Calculated properties

Σ57 (227)[1-10] symmetric tilt grain boundary in fcc Ir
functional: DFT (r2SCAN)
remark: may include another fault beside the boundary
shortest Ir-Ir distance: 2.56 Å